Calculated properties

ordered Ba₀.₅Sr₀.₅Ga₃Al (space group No. 31), 2/2 superlattice
functional: DFT-r2SCAN
energy of formation: -0.44 eV/atom

HfTaSi (space group Pnma)
functional: SG4
energy of formation: -0.79 eV/atom

MgZnC3 (space group P2/m), 1 + 1 superlattice
functional: PET-OMat-S (machine-learned potential)
energy of formation: 0.33 eV/atom

ordered ReAl₀.₅Ga₀.₅Si (space group No. 11), 2/2 superlattice
functional: r2SCAN-L
energy of formation: -0.35 eV/atom

Zr4TeSe (space group C2/m)
functional: SevenNet-0 (machine-learned potential)
energy of formation: -0.68 eV/atom

Pt₃Zr₂Hf (space group No. 71)
functional: PET-MAD-S 1.6 (machine-learned potential)
energy of formation: -1.17 eV/atom

CoRuTiSc (space group No. 99)
functional: TM
remark: doubtful: it includes the strain energy of another functional's geometry
energy of formation: -0.52 eV/atom

ordered InSe₀.₅S₀.₅ (space group No. 129), 4/4 superlattice
functional: DFT-r2SCAN
energy of formation: -0.54 eV/atom

PdIrHf₂Si₂ (space group No. 26), 1/1 superlattice
functional: vdW-DF3-opt2
remark: doubtful: it includes the strain energy of another functional's geometry
energy of formation: -0.99 eV/atom

Ag2CuNiIn4 (space group P-6m2), 2 + 2 superlattice
functional: DFT-r2SCAN
energy of formation: 0.08 eV/atom

MgAl2S4 (space group I-4)
functional: DFT-HSE06
energy of formation: -1.32 eV/atom

WMoVSi₃C₆ (space group No. 156), 1/1 superlattice
functional: OFR2
remark: doubtful: it includes the strain energy of another functional's geometry
energy of formation: 0.13 eV/atom